Calculated properties

Formula, Space group, Case, Functional, Remark, Result
"NH2/c(2×2)-Cl/Cu(100), θ(Cl) = 0.5 ML in fourfold hollow sites", -, "adsorbed without dissociation, 0.99/nm²", rev-vdW-DF2, a bond of the surface opens, shortest bond from adsorbate N to surface Cu 1.94 Å
zinc-blende SiGe, F-43m, "platinum replacing silicon, an ordered alloy, charge +1, spin 1/2, about C3v symmetry, nucleus: Ge with 3 Si at 2.39 to 2.42 Å and 1 Pt at 2.43 Å, 2.43 Å from the atom with the most spin, mean of 3 alike", hybrid DFT (HSE06), "sensitive to the k-mesh; rough, as it's sensitive to the k-mesh; the isotropic part lacks core polarization", isotropic ⁷³Ge hyperfine constant -2.02 MHz; ⁷³Ge anisotropic hf coupling A_aniso (A∥ = A_iso + 2A_aniso) -1.83 MHz
wurtzite zinc oxide, P63mc, "pair made of silver replacing zinc and nitrogen replacing oxygen, charge +2, spin 1, about Cs symmetry, nucleus: O with 3 Zn at 1.92 to 1.94 Å and 1 Ag at 2.25 Å, 3.24 Å from the atom with the most spin, mean of 2 alike", hybrid DFT (HSE06), -, smallest-magnitude principal value of the ¹⁷O hyperfine tensor -3.52 MHz; ¹⁷O principal hyperfine coupling constant (middle by magnitude) -3.84 MHz; principal component of A(¹⁷O) with the largest absolute value -12.2 MHz; core-polarization contribution to the ¹⁷O isotropic hyperfine coupling constant 2.27 MHz
"Y at the Cu/SiO2 coincidence phase boundary, (111) plane of Cu against the O-terminated (0001) plane of α-quartz SiO2", -, "one solute atom per 0.66 nm², with SiO2 strained 2.8% and 2.8% to fit a 4:1 surface-cell match at 0° rotation", RPBE, "not checked against measurements; an idealized interface, with no sites tried inside the SiO2; may depend strongly on the coverage", "segregation energy at the most stable site, relative to a substitutional site in bulk Cu (negative = favorable segregation) -4.68 eV"
"Mo(110), with half a layer of O in threefold hollows (2×1)", -, "W atom (bonded to 5 Cl, and to O of the surface) of intact adsorbed WCl5, coverage 0.89 per nm²", r²SCAN ΔSCF on r²SCAN+rVV10 geometries, "not checked against measurements; partly dissociated, with a bond stretched by over 18%; at best metastable, as a reacted form is lower; about the mean of a spin-split line; may include a change of magnetic state; less sure for a transition metal in a compound", "shift in W 4f7/2 core ionisation energy (binding energy plus adsorbate-free surface work function) relative to tungsten attached to 6 F in WF6 gas -8.41 eV; final-state (FS) term of the W 4f7/2 CLS (ref. W bound to 6 F in WF6 gas, adsorbate-free surface WF added) -4.48 eV"
gas-phase oxidative addition Rh(EtCp) + CH3OH → RhH(CH3O)(EtCp), -, -, PBE0-D3(BJ)//ωB97X-D3(BJ), the same calculation in ωB97M-V missed its lab check on activation energies, enthalpic barrier at 298 K from infinitely separated reactants along the singlet reaction path -4.9 kJ/mol
the reaction Mo((CH3)3CN)2* → Mo(CH3C(CH2)(CH3)N)((CH3)3CN)* + H* on Mo/Si-terminated tetragonal MoSi2(110), -, -, harmonic transition-state theory on RPBE//rev-vdW-DF2, -, log10 kf(200 °C) in s⁻¹ -6.0; log10 kf(300 °C) in s⁻¹ -2.7; log10 kf(400 °C) in s⁻¹ -0.4; log10 of the reverse reaction rate per site in s⁻¹ at unit coverages and 300 °C 0.3
cubic scandium oxide, -, "pair made of a missing scandium atom and hydrogen at an interstitial site, charge 0, C1 symmetry, local vibrational mode: the highest of 4, mainly a stretch of O-H", DFT (r2SCAN), "rough, as the stretch pulls hard on its neighbours", harmonic frequency shift on replacing the defect's hydrogen with deuterium -938.2 cm^-1; ratio of harmonic wavenumbers before and after replacing the H atom in the defect with deuterium 1.373; change in harmonic vibrational frequency on ¹⁸O labelling of one ¹⁶O lying 0.98 Å from the H of the defect -11.4 cm^-1
InAlP2, P-4m2, magnesium at an interstitial site, DD-RSH-CAM, -, "d_min(Mg–P), q = +2 2.44 Å"
amorphous In-Zn oxide (In:Zn = 5:1), -, "O atom (bonded to 1 In and 2 Zn; 3.92 Å from the defect) at an O vacancy holding two H (charge +2; as one H on metal and a hydroxyl; the missing O was bonded to 3 In; nearest metals In at 1.9 Å, In at 2.2 Å, In at 2.7 Å, In at 3.1 Å and In at 3.3 Å)", LAK on r²SCAN geometries, such values missed their lab check; a learned potential made the glass, electric quadrupole coupling constant C_Q of the O-17 nucleus 3.81 MHz
InP(110) (bare), -, "band of the Mo-P stretch of P bonded to three In and Mo (mixed with the motion of the slab's own bonds; one mode per cell) at the reacting site after the step MoO2Cl2 → MoO2Cl* + Cl*, slab model with a cell area of 1.5 nm²", r²SCAN+rVV10, the product may have lower forms, harmonic normal-mode frequency 402 cm^-1
Al(C2H5)3 adsorbed on Al-terminated D023-ZrAl3(110), -, -, r²SCAN+rVV10//rev-vdW-DF2, "the same calculation in rev-vdW-DF2 missed its lab check on binding energies; some starts fell apart, so it may be short-lived", harmonic Gibbs free energy of adsorption at 10 Pa and 200 °C -0.07 eV; harmonic Gibbs free energy of adsorption at 10 Pa and 300 °C 0.23 eV; harmonic Gibbs free energy of adsorption at 10 Pa and 400 °C 0.52 eV